Crystal  Case  Functional  Remark  Result
InGaZnO4 (amorphous, 6.9 surface OH per nm²)  O atom (in CH3O; bonded to C, and to Ga of the surface; accepting an H bond from O) of reacted MeOH (split into CH3O (on Ga) and H (on O)), surface coverage 0.86 nm⁻²  PBEsol ΔSCF on r2SCAN+rVV10 geometries  not checked against measurements; one small patch, and a learned potential made the glass; the surface is metastable, as it has a lower form; other products may be lower  O 1s core-level shift relative to O bonded to H and C in gas-phase methanol -3.09 eV
α-Al2O3  Ta replacing Al (Ta_Al), charge +2, atom: O with 3 Al at 1.89 to 2.08 Å and 1 Ta at 1.91 Å, 1.9 Å from the defect  PBEsol ΔSCF on r2SCAN geometries  such values missed their lab check  O 1s core-level shift relative to the perfect crystal 1.48 eV